Crystal & Symmetry & Method & Remark & E_f [eV per atom] \\
\hline
half-Heusler TiIrSb & F-43m & AM05 & - & -0.79 \\
YAuO2 & R-3m & WC & - & -2.27 \\
Li3Cs3Sb2 & R-3m & MACE-MPA-0 (machine-learned potential) & - & -0.47 \\
AlGaHf & P4/nmm & DFT (PBEsol) & - & -0.42 \\
Ga2InP2As & Cm & DFT (PBEsol) & - & -0.31 \\
Au3Li2CsBr6 & C2/m & r2SCAN+SOC & - & -1.00 \\
InTi4O2S & P-6m2 & RPA@r2SCAN & - & -1.66 \\
Zn8Se3Te5 & P3m1 & DFT (PBEsol) & - & -0.47 \\
NbYO4 & Cmc21 & r2SCAN+rVV10 & - & -3.40 \\
Zn6TiZrY4 & C2/m & SevenNet-l3i5 (machine-learned potential) & - & -0.29 \\
SnSi3Ge4 & R3m & PET-OMAD-S (machine-learned potential) & - & 0.06 \\
BeNaAs & P63/mmc & PET-OMat-S+D3(BJ) (machine-learned potential) & - & -0.37 \\
Rb2SnZn2Te4 & C2/m & DFT (PBEsol) & - & -0.61 \\
BiCsF4 & P4/mmm & SCAN & - & -2.66 \\
Mn2Pt3Cu & P4/mmm & BEEF-vdW & - & -0.38 \\
LuHfSbO6 & P312 & vdW-DF2 & - & -2.98 \\
AuHf4GeC2 & P-6m2 & optB86b-vdW & - & -0.85 \\
AlMoOCl4 & C2/m & DFT (r2SCAN) & doubtful: it includes the strain energy of another functional's geometry & -1.34 \\
HgAg2LaSi & I4mm & DFT (r2SCAN) & - & -0.35 \\
Si6CGe5 & C2 & DFT (r2SCAN) & - & 0.10 \\
Lu4CS3 & I4/mmm & PET-OMAD-S (machine-learned potential) & - & -1.52 \\
AgK2OI & P4/mmm & hybrid DFT (HSE06) & - & -1.08 \\
InCa2 & I4/mmm & rSCAN & - & -0.40 \\
RuB & P63/mmc & r2SCAN+SOC & - & -0.18 \\
Pt3C & R-3c & DFT (PBEsol) & - & 0.36 \\
AgCuW10 & Immm & OFR2 & doubtful: it includes the strain energy of another functional's geometry & 0.38 \\
Mo4GeSn3 & P-6m2 & r2SCAN+rVV10 & - & 0.28 \\
Y4O4I3Br & Cm & HSE06+D3(BJ) & - & -3.13 \\
CdPd2La & R-3m & rSCAN & - & -0.72 \\
PdLaP & P-6m2 & r2SCAN-L & - & -1.35 \\
CuAgGa2Se2Te2 & P1 & DFT (PBEsol) & - & -0.32 \\
Nb3ZrC3 & R3m & DFT (r2SCAN) & - & -0.68 \\